Calculated properties

In experiments on SrZnSi (Ni2In type, P63/mmc), the density is 4.13 g/cm³ (direct density measurement). At the revTPSS level, SrZnSi (P-6m2) shows a mass density of 4.25 g/cm³ and a DOS at EF of 0.40 per eV per atom.
Experiment gives Sb2Se3 (orthorhombic, Pnma) a density of 5.81 g/cm³. According to r²SCAN+D4, Sb2Se3 (P21/c) has a mass density of 5.47 g/cm³ and an energy above the convex hull of competing phases of 24 meV per atom.
At the r2SCAN level, NaLi6MgV8B18F2 (P3m1) shows a mass density of 3.42 g/cm³, an energy above the convex hull of competing phases of 30 meV per atom, a crystal binding energy relative to isolated atoms of 5.40 eV/atom and a DOS at EF of 0.31 per eV per atom.
When ZrTe2 (P-3m1) is measured, the density is 6.38 g/cm³ and the cohesive energy is 4.58 eV per atom (heats of formation). According to r²SCAN+rVV10, ZrTe₂ (P6₃mc, #186) has a mass density of 6.13 g/cm³, an energy above the convex hull of competing phases of -68 meV per atom, a crystal binding energy relative to isolated atoms of 4.72 eV/atom and a DOS at EF of 0.20 per eV per atom.
According to r2SCAN, Nb3VO4 (Pm-3n) has a mass density of 6.81 g/cm³, an energy above the convex hull of competing phases of 6 meV per atom, a crystal binding energy relative to isolated atoms of 6.64 eV/atom and a DOS at EF of 0.22 per eV per atom.
According to r²SCAN+rVV10, Rb₅Ce₂GdS₈ (Cm, #8) has a mass density of 3.96 g/cm³, an energy above the convex hull of competing phases of 15 meV per atom and a crystal binding energy relative to isolated atoms of 4.49 eV/atom.
According to r2SCAN, Li₃Zn₄NbS₈ (P4̄, #81) has a mass density of 3.20 g/cm³, an energy above the convex hull of competing phases of 37 meV per atom and a crystal binding energy relative to isolated atoms of 3.67 eV/atom.
At the r2SCAN level, Ni₉Ge₄B₂ (I4̄2m, #121) shows a mass density of 8.56 g/cm³, an energy above the convex hull of competing phases of 11 meV per atom, a crystal binding energy relative to isolated atoms of 4.93 eV/atom and a DOS at EF of 0.37 per eV per atom.
At the r2SCAN level, Ni₃CoTe₈ (C2/m, #12) shows a mass density of 7.37 g/cm³, an energy above the convex hull of competing phases of -2 meV per atom, a crystal binding energy relative to isolated atoms of 3.29 eV/atom and a DOS at EF of 0.42 per eV per atom.
At the r²SCAN+U level, Mn₂InSbO₆ (R3, #146) shows a mass density of 6.08 g/cm³.
According to r2SCAN, Sc₃ThZrCN₄ (Cm, #8) has a mass density of 6.64 g/cm³, an energy above the convex hull of competing phases of 145 meV per atom, a crystal binding energy relative to isolated atoms of 6.76 eV/atom and a DOS at EF of 0.16 per eV per atom.
At the r2SCAN level, SrYPd₂ (Pmmn, #59) shows a mass density of 6.49 g/cm³, an energy above the convex hull of competing phases of 13 meV per atom, a crystal binding energy relative to isolated atoms of 4.29 eV/atom and a DOS at EF of 0.51 per eV per atom.
According to r²SCAN+rVV10, Tl₁₆La₇UCl₄₀ (Cm, #8) has a mass density of 5.43 g/cm³, an energy above the convex hull of competing phases of 0 meV per atom and a crystal binding energy relative to isolated atoms of 4.00 eV/atom.
At the r²SCAN+rVV10 level, K2MgSiS4 (P42/mcm) shows a mass density of 2.34 g/cm³, an energy above the convex hull of competing phases of 76 meV per atom and a crystal binding energy relative to isolated atoms of 3.93 eV/atom.
According to r2SCAN, NiPt₄Cu (P3m1, #156) has a mass density of 17.66 g/cm³, an energy above the convex hull of competing phases of 34 meV per atom, a crystal binding energy relative to isolated atoms of 5.32 eV/atom and a DOS at EF of 0.75 per eV per atom.
At the r2SCAN level, MgGaF₅ (C2/c, #15) shows a mass density of 3.81 g/cm³, an energy above the convex hull of competing phases of 40 meV per atom and a crystal binding energy relative to isolated atoms of 4.54 eV/atom.
According to r2SCAN, Sc₂Ta₃Hg₂C₄ (P3̄m1, #164) has a mass density of 11.51 g/cm³, an energy above the convex hull of competing phases of 12 meV per atom, a crystal binding energy relative to isolated atoms of 6.43 eV/atom and a DOS at EF of 0.50 per eV per atom.
According to r2SCAN, Au₃Ti₆N₄ (P3̄1m, #162) has a mass density of 9.48 g/cm³, a crystal binding energy relative to isolated atoms of 5.79 eV/atom and a DOS at EF of 0.64 per eV per atom.
According to r2SCAN, Sc₂Zr₅GeS₁₄ (P1̄, #2) has a mass density of 3.42 g/cm³, an energy above the convex hull of competing phases of 27 meV per atom and a crystal binding energy relative to isolated atoms of 5.44 eV/atom.
In the lab, LiNiO2 (layered, R-3m) shows a density of 4.8 g/cm³ (theoretical (crystallographic) density). According to r²SCAN+U, LiNiO₂ (C2/m, #12) has a mass density of 4.84 g/cm³ and an energy above the convex hull of competing phases of 6 meV per atom.
According to r2SCAN, Dy₃Sc₂Ga₃O₁₂ (P1, #1) has a mass density of 7.36 g/cm³ and an energy above the convex hull of competing phases of 79 meV per atom.
At the r²SCAN+rVV10 level, Sn2Se3 (P21/m) shows a mass density of 5.84 g/cm³, an energy above the convex hull of competing phases of 33 meV per atom, a crystal binding energy relative to isolated atoms of 3.43 eV/atom and a DOS at EF of 0.19 per eV per atom.
At the PBEsol level, LaHf2N3 (Immm) shows a mass density of 10.66 g/cm³, an energy above the convex hull of competing phases of 66 meV per atom and a DOS at EF of 0.27 per eV per atom.
According to r²SCAN+U, Li4Bi2WO10 (Pc) has a mass density of 6.59 g/cm³ and an energy above the convex hull of competing phases of 59 meV per atom.